{"formula": "BiCs₂O₄Sb", "sg": "C2, No. 5", "xc": "r²SCAN+rVV10", "total magnetic moment per atom [Bohr magnetons per atom]": 0.00}
{"formula": "CaLi₂Ni₆Rh₃", "sg": "R-3m, No. 166", "xc": "GGA-PBE", "total magnetic moment per atom [Bohr magnetons per atom]": 0.28}
{"formula": "BaHf2NbN5", "sg": "Immm", "xc": "r²SCAN", "total magnetic moment per atom [Bohr magnetons per atom]": 0.00}
{"formula": "monocalcium ferrite (CaFe₂O₄)", "sg": "Cmc2₁, No. 36", "xc": "r²SCAN+U", "total magnetic moment per atom [Bohr magnetons per atom]": 0.00}
{"formula": "As₂Pd₂Pr", "sg": "I4/mmm, No. 139", "xc": "r²SCAN", "remark": "4f moments left out", "total magnetic moment per atom [Bohr magnetons per atom]": 0.00}
{"formula": "La2CoTiO6", "sg": "P21/c", "xc": "r²SCAN+U", "total magnetic moment per atom [Bohr magnetons per atom]": 0.00}
{"formula": "AuCuI₂", "sg": "Ibam, No. 72", "xc": "r²SCAN+rVV10", "total magnetic moment per atom [Bohr magnetons per atom]": 0.00}
{"formula": "GeN₂Sr₂", "sg": "Cmce, No. 64", "xc": "r²SCAN+rVV10", "total magnetic moment per atom [Bohr magnetons per atom]": 0.00}
{"formula": "Ir₄Pt₂ScTa", "sg": "P4/mmm, No. 123", "xc": "GGA-PBE", "total magnetic moment per atom [Bohr magnetons per atom]": 0.00}
{"formula": "ClGeN", "sg": "Pmmn, No. 59", "xc": "r²SCAN+D4", "total magnetic moment per atom [Bohr magnetons per atom]": 0.00}
{"formula": "Co₂Cs₃Fe₃O₁₀", "sg": "C2, No. 5", "xc": "r²SCAN+U", "total magnetic moment per atom [Bohr magnetons per atom]": 0.00}
{"formula": "ClGdMoO₄", "sg": "C2/m, No. 12", "xc": "r²SCAN+rVV10", "remark": "the magnetic order is undecided", "total magnetic moment per atom [Bohr magnetons per atom]": 0.00}
{"formula": "BaO₆TeTi", "sg": "P312, No. 149", "xc": "GGA-PBE", "total magnetic moment per atom [Bohr magnetons per atom]": 0.00}
{"formula": "caesium chloride (CsCl)", "sg": "Amm2, No. 38", "xc": "r²SCAN+rVV10", "total magnetic moment per atom [Bohr magnetons per atom]": 0.00}
{"formula": "Zr8Au4C3", "sg": "R-3m", "xc": "r²SCAN", "total magnetic moment per atom [Bohr magnetons per atom]": 0.00}
{"formula": "TiO2(B)", "sg": "C2/m", "xc": "r²SCAN+rVV10", "total magnetic moment per atom [Bohr magnetons per atom]": 0.00}
{"formula": "Mn2VWO6", "sg": "P1", "xc": "r²SCAN+U", "remark": "the magnetic order is undecided", "total magnetic moment per atom [Bohr magnetons per atom]": 0.00}
{"formula": "Li₂N₂Zn", "sg": "P4₂/nmc, No. 137", "xc": "r²SCAN", "total magnetic moment per atom [Bohr magnetons per atom]": 0.40}
{"formula": "Cl₆Fr₂Hf", "sg": "I4/mmm, No. 139", "xc": "HSEsol", "total magnetic moment per atom [Bohr magnetons per atom]": 0.00}
{"formula": "Be₂K₂MnS₄", "sg": "I222, No. 23", "xc": "r²SCAN", "total magnetic moment per atom [Bohr magnetons per atom]": 0.00}
{"formula": "B₇H₃O₉", "sg": "P1, No. 1", "xc": "GGA-PBE", "total magnetic moment per atom [Bohr magnetons per atom]": 0.00}
{"formula": "B₆Pt₃Ti₈", "sg": "Cmmm, No. 65", "xc": "r²SCAN", "total magnetic moment per atom [Bohr magnetons per atom]": 0.00}
{"formula": "alpha-caesium perrhenate", "sg": "I4₁/amd, No. 141", "xc": "optB86b-vdW", "total magnetic moment per atom [Bohr magnetons per atom]": 0.00}
{"formula": "Cl₂O₂TlY", "sg": "Pmmn, No. 59", "xc": "r²SCAN", "total magnetic moment per atom [Bohr magnetons per atom]": 0.00}